crystal	symmetry	system	functional	remark	result
cassiterite (tin dioxide)	-	Bi substituting for Sn, net spin 1 μB at charge 0 and 0 μB at charge -1	r²SCAN	such barriers missed their lab check, and real ones can be far lower	classical electron trapping barrier from configuration-coordinate potential energy curves, defect charge 0 before capture 0.13 eV; non-radiative electron-capture barrier by Marcus theory, starting from charge state 0 0.13 eV; classical barrier for hole capture at charge state -1 (configuration-coordinate diagram) 0.42 eV; Marcus-theory energy barrier to hole capture, initial charge -1 0.49 eV
CaF2	Fm-3m	O on F's site, net spin 1 μB at charge 0 and 0 μB at charge -1	HISS	such values missed their lab check	ΔE_rel at q = 0, initial geometry q = -1 1.99 eV; electron–phonon coupling strength (Huang–Rhys factor) in charge state 0, from the geometry of charge state -1 50; effective phonon energy at charge 0, 0/-1 configuration coordinate 35 meV; ΔE_rel at q = -1, initial geometry q = 0 2.06 eV; electron–phonon coupling strength (Huang–Rhys factor) in charge state -1, from the geometry of charge state 0 48; effective phonon energy at charge -1, 0/-1 configuration coordinate 39 meV
Cl-transfer step from adsorbed SiHCl2 to the Rh(100) surface, SiHCl2* → SiHCl* + Cl*	-	-	harmonic transition-state theory on rev-vdW-DF2	this method missed its lab check on barriers; further bonds break past the saddle	log10(kf/s⁻¹) at 200 °C 12.3; log10(kf/s⁻¹) at 300 °C 12.3; log10(kf/s⁻¹) at 400 °C 12.3; log10 kb (s⁻¹ per site, unit coverages) at 300 °C 4.8
α-quartz SiO2	P3221	Zr on Si's site next to interstitial Li, net spin 1 μB at charge 0 and 0 μB at charge -1	HISS + one-dimensional multiphonon theory with HSE06 coupling	a lower electronic state was found; one vibration describes it poorly; such values missed their lab check badly, and real capture can be far faster	direct multiphonon-emission cross section for conduction-band electron capture at 300 K, q = 0 1.4e-23 cm²
ZB gallium arsenide	-	Cl interstitial, charge +1, no free-carrier scattering, 1e20 defects/cm³	PBEsol (partly with r2SCAN force constants) + T-matrix and Boltzmann transport	the same calculation in r2SCAN missed its lab check on dopants that give free carriers; the defect's scattering is probably a little low; from a small supercell, whose images affect the defect strongly; rough, as an atom is too loosely held to be harmonic	κ_lat at 300 K with defect-induced IFC changes alone (defect mass set to zero) 21.4 W/mK
Ruddlesden-Popper phase Sr4Ti3O10 with 2 Pb substituted for Sr in a cell of 2 formula units	-	lowest arrangement found, stress-free, space group P-1, the ideal Ruddlesden-Popper cell's axes a ≤ b, single domain at 0 K and fixed strain	LDA	the same calculation in r2SCAN+rVV10 missed its lab check; functionals disagree on whether it's polar	mean static relative permittivity 135; static dielectric constant along a 191; total (electronic + ionic) dielectric constant along b 138; zero-frequency relative permittivity for E ∥ c 74.7
ZrBr4 → Al(CH3)2Cl → H2 thermal ALD cycle for ZrAl3 on Al-terminated D0₂₃-ZrAl3(110)	-	doses: 10 Pa for 2 s then 100 Pa for 10 s then 100 Pa for 10 s, with 5 s purges	a mean-field microkinetic model on rev-vdW-DF2 (worse than guessing on published processes)	this model missed its lab check; saturation is unsure, as dense layers rebuild the surface; no growth of ZrAl3, with solid ZrC favoured; that may be false, as this functional puts deposition too far uphill	net Al deposition per ALD cycle at 100 °C 0.075 atoms/nm²; net Zr deposition per ALD cycle at 100 °C 0.037 atoms/nm²; net Al deposition per ALD cycle at 200 °C -0.0093 atoms/nm²; net Zr deposition per ALD cycle at 200 °C 0.00 atoms/nm²
theta-Al2O3	C2/m	Hf on Al's site next to Mg on Al's site, in its lowest form at each charge	HSEsol	not checked against measurements	trap level Et − Ev (0/+1) 0.09 eV; pressure coefficient of the (+1/0) charge transition level with respect to the valence band edge -7 meV/GPa; pressure coefficient of EC − ε(+1/0) 52 meV/GPa
MoBr4 adsorbed on Mo(110) precovered with 7.1 CH3 per nm²	-	1.12 nm² cell	RPBE//rev-vdW-DF2	the same calculation in rev-vdW-DF2 missed its lab check on clean surfaces; an adsorbed state may be short-lived; it may split as it lands	weakening of adsorption relative to the clean surface (positive if weaker) 5.48 eV
tetragonal (P42/nmc) HfO2 with Gd on 6.25% of the cation sites and compensating vacancies on 1.56% of the O sites	-	clamped to the polar phase's (111) plane at -2% biaxial strain, in its own lowest orientation, one quasi-random Hf30Gd2O63 cell	HSE06 on r2SCAN+rVV10 geometries	the same calculation in r2SCAN+rVV10 missed its lab check; the tetragonal cell is distorted, and is tetragonal only on average	energy relative to the polar o-phase (Pca2_1) film -11.9 meV per formula unit
zinc-blende GaP	F-43m	interstitial P, net spin 0 μB at charge +1 and 1 μB at charge 0, in a metastable form at charge 0	HISS	-	generalised configuration coordinate offset ΔQ between the +1 and 0 charge states 4.76 amu^½ Å; maximum ionic displacement between the +1 and 0 charge states 0.53 Å
added carbon atom in amorphous Ti47N33O20	-	in one cell, at the highest saddle of the easiest endless path, with nearby atoms N 1.83, Ti 1.95, Ti 1.96, Ti 2.11, Ti 2.13 Å away, without zero-point energy	PBEsol on rescaled r2SCAN geometries	not checked against measurements; an unconverged hop may be higher; the chain of hops may not join up in DFT; for H in metallic glasses such barriers are mostly above the measured ones; a learned potential made the glass	activation energy for permeation per atom, referenced to carbon in diamond 3.43 eV
lone Au adatom on stepped Pt(111) at the B step (triangular microfacet)	-	-	transition-state theory on PBEsol	the same calculation in r2SCAN+rVV10 missed its lab check on barriers	hop frequency per pathway on the terrace at 25 °C 2.3e+09 s⁻¹; hop frequency per pathway on the terrace at 100 °C 8.2e+09 s⁻¹; hop frequency per pathway on the terrace at 250 °C 3.5e+10 s⁻¹
added bromine atom in amorphous Ti42Si8N50	-	in one cell, at the most stable site, with nearby atoms Ti 2.53, Ti 2.61, Ti 2.65, N 2.80, Ti 2.81 Å away, without zero-point energy	r²SCAN	not checked against measurements; the glass itself settled at a site, which makes this unsure; a cell of the glass isn't fully settled; a most stable site has a host atom moved to another place, and a lower one may have been missed; a learned potential made the glass	incorporation energy per atom at the most stable site (Br2 gas reference) -1.52 eV
hydroxylated bixbyite Y2O3(111), with 3.1 bridging OH per nm²	-	surface Y atom (bonded to 6 O, and to Cl of the adsorbate; 0.9 Å below the adsorbate-free surface's top heavy atom) beside reacted MoO2Cl2 (split into ClMoO2 (on O and Y) and Cl (on Y)), coverage 0.52 per nm²	r2SCAN ΔSCF on r2SCAN+rVV10 geometries	its lab check passed, but had no case like this; other products may be lower; less sure for a transition metal in a compound	Y 3d5/2 core-level shift with respect to the substrate line 0.56 eV; Y 3d5/2 XPS shift due to initial-state effects, measured from the substrate's own peak 0.50 eV; core-hole screening contribution to the Y 3d5/2 BE shift relative to the substrate signal 0.06 eV
F-covered Au(111) at a coverage of 20.6 F atoms/nm², starting from the clean surface	-	removal of one surface atom as AuF3(g), 0.87 nm² cell	rev-vdW-DF2//r2SCAN+rVV10	not checked against measurements; a rebuilt layer, which a real surface needn't reach; an upper bound	removal energy at the easiest site found, with any ligands taken from the surface 2.43 eV
amorphous InGaZnO_x (In/Ga/Zn molar ratio 2/3/1)	-	O atom (neighbours Ga at 1.81 Å (which has 4 O), In at 2.11 Å (6 O), In at 2.15 Å (5 O)), defect-free, quenched sample 8, 1 eV broadening, energy scale calibrated to ZnO's measured peak	r2SCAN with half a core hole	not checked against measurements; a learned potential made the glass	O K-edge absorption cross section at the 1st of 3 peaks 1.07 Mb; O K-edge XAS peak cross-section (peak 2 of 3) 0.85 Mb; σ_abs at the 3rd of 3 O K-edge peaks 0.73 Mb
zinc-blende cadmium telluride	-	Cd on the Te site, charge +2	r²SCAN	such values missed their lab check, which had only other elements	Cd 3d EB(defective) − EB(pristine) in the initial-state picture for an atom 0.0 Å from the defect centre 0.91 eV; initial-state chemical shift of the Cd 3d binding energy with respect to the defect-free host, averaged over 3 atoms located 3.3 Å from the center of the defect 0.89 eV; Cd 3d EB(defective) − EB(pristine) in the initial-state picture for an atom 3.4 Å from the defect centre 0.90 eV; initial-state chemical shift of the Te 3d binding energy with respect to the defect-free host, averaged over 3 atoms located 4.6 Å from the center of the defect 0.59 eV; initial-state chemical shift of the Te 3d binding energy with respect to the defect-free host, averaged over 8 atoms located 4.7 Å from the center of the defect 0.60 eV
silicon carbide	P63mc	interstitial carbon at an a-type threading edge dislocation (TED), 4H polytype, Burgers vector 1/3⟨11-20⟩, line along [0001], glide plane (1-100), lowest core structure found, one defect per 10.1 Å of line	r²SCAN	-	core-centre distance of the minimum-energy site, charge 0 0.3 Å; Voronoi excess volume, before segregation, of its most favourable core site at charge 0 20.2 %
amorphous InGaZnO_x (In/Ga/Zn molar ratio 3/2/1)	-	O atom (neighbours Ga at 1.84 Å (which has 4 O), Ga at 2.00 Å (5 O), Zn at 2.05 Å (4 O), Zn at 2.18 Å (5 O)), defect-free, quenched sample 7, 1 eV broadening, energy scale calibrated to ZnO's measured peak	r2SCAN with a full core hole	such values missed their lab check; a learned potential made the glass	O K-edge absorption onset at a cross section of 0.25 Mb 532.50 eV; O K-edge XAS intensity-weighted average energy (IWAE, 528–548 eV) 538.76 eV; O K-edge XANES peak energy (peak 1 of 2) 535.3 eV; O K-edge photoabsorption peak location (no. 2 of 2) 538.3 eV
low-density a-InGaZnO4 model with ρ = 5.53 g·cm⁻³	-	O atom (bonded to 2 In and 2 Zn; to 2 In and 1 Zn without the defect; 3.70 Å from the defect) at interstitial H (charge +1; as a hydroxyl; nearest metals Ga at 2.3 Å, Zn at 2.3 Å, Zn at 2.7 Å, Ga at 2.8 Å and In at 3.0 Å)	HSE06 on r2SCAN geometries	such values missed their lab check; a learned potential made the glass	¹⁷O QCC (C_Q) -2.07 MHz
monoclinic HfO2(001) slab supported on non-crystalline SiO2	-	added F atom (bonded to 1 Si at 1.57 Å; 1.5 Å into the amorphous SiO2 from the interface) at an O vacancy with added 2 F (charge 0; 0.1 Å into the amorphous SiO2 from the interface) in a stack	HSE	one small model of the interface; atoms move off their sites	fluorine partial atomic charge (IAO scheme, ground state) -0.53 e
gaseous BMe2(tBu)	-	name: (tert-butyl)dimethylborane	ωB97X-D3(BJ)	-	min. B-C distance (centre to ligand) 1.577 Å; longest B–C distance from the central atom to a ligand 1.595 Å; smallest ∠(C–B–C) 119 deg; largest carbon–boron–carbon bond angle 121 deg
anatase TiO2 co-doped with 3 V and 1 Li on Ti sites per 16 formula units	-	lowest arrangement found, stress-free, space group P1, the ideal anatase cell's axes a ≤ b, single domain at 0 K and fixed strain	LDA	the same calculation in r2SCAN+rVV10 missed its lab check; the cell is polar, so this may be a frozen ferroelectric's response	mean static relative permittivity 52.1; static dielectric constant along a 70.8; total (electronic + ionic) dielectric constant along b 58.4; zero-frequency relative permittivity for E ∥ c 26.9
fluorinated β-phase Ga2O3(010) with 11.6 F per square nanometre	-	reaction Ga(NH2)* + F* + NH3(g) → Ga(NH2)2* + HF(g) at a top Ga atom (originally bonded to 3 F and 2 O), 1.37 nm² cell	rev-vdW-DF2//r2SCAN+rVV10	not checked against measurements; the surface is metastable, as it has a lower form	reaction energy of the ligand's uptake -0.14 eV
interfacial Re in the Cu(111)/Si3N4(0001) coincidence interface (beta polymorph of Si3N4)	-	one solute atom per 0.50 nm², matched at 9:1 surface cells, rotated by 0°, Si3N4 strained by -0.3% and -0.3%	RPBE	the same calculation in r2SCAN missed its lab check; an idealized interface, with no sites tried inside the Si3N4; the fracture surfaces are metastable; the conductor would break within itself first; holds only for this coverage, as the guest rebuilds the face; includes a transfer of charge that parted faces wouldn't have	change in Griffith work of interfacial separation per solute atom (Rice-Wang, negative if embrittling), solute on the Si3N4 fracture surface -0.05 eV
Co substituting for Ni at the Σ11 (113)[1-10] symmetric tilt grain boundary in fluorite NiSi2	-	substituting for Ni 1.9 Å from the boundary plane, one solute atom per 0.72 nm²	r²SCAN	not checked against measurements	impurity segregation energy with respect to a substitutional lattice site in bulk NiSi2 (negative if bound) 0.58 eV
gaseous GaH3(NCMe)	-	name: (acetonitrile)trihydridogallium	binary-encounter-Bethe (BEB) theory on G0W0 levels//ωB97X-D3(BJ)	this method missed its lab check	total electron ionization (EI) cross-section maximum 10.9 Å²
amorphous InGaZnO_x (In/Ga/Zn molar ratio 1/1/4)	-	O atom (neighbours Zn at 1.90 Å (which has 4 O), Zn at 1.92 Å (4 O), Zn at 1.93 Å (4 O), In at 2.58 Å (6 O); 2.68 Å from the defect) at interstitial H (charge -1; as H on metal; nearest metals Zn at 1.7 Å, In at 2.0 Å, Zn at 2.8 Å, In at 3.3 Å and Zn at 3.4 Å)	r²SCAN	such values missed their lab check; a learned potential made the glass; usually not the lowest form at this charge; the sign means little, as η is near 1	¹⁷O QCC (C_Q) 2.52 MHz; asymmetry parameter of the nuclear quadrupole interaction 0.92
periclase (magnesium oxide)	-	Ga substituting for Mg adjacent to Ga substituting for Mg, charge +1, spin 1/2, about C2v symmetry, nucleus: O with 1 Ga at 2.04 Å and 5 Mg at 2.11 to 2.19 Å, 4.74 Å from the atom with the most spin, mean of 2 alike	r2SCAN on HSE06 geometries	this charge is never the stable one; in a test radical the isotropic part was over 25% off the all-electron value	¹⁷O isotropic hyperfine coupling constant -13.2 MHz; A_dip(¹⁷O) (A∥ = A_iso + 2A_dip) -0.56 MHz
gaseous AlMe(iBu)	-	name: isobutyl(methyl)aluminium	binary-encounter-Bethe (BEB) theory on G0W0 levels//ωB97X-D3(BJ)	not checked against measurements	energy of the electron-impact ionisation cross-section maximum 66 eV
Σ7 (0001) twist grain boundary in hcp Ti	-	-	r²SCAN	not checked against measurements; r2SCAN puts another bulk phase lower	reversible work of separation into plain, relaxed crystal faces 3.56 J/m2